First-principles data

At the rev-vdW-DF2 level, WMoS4 (Pc) shows a cell volume per atom of 17.9 Å³ per atom.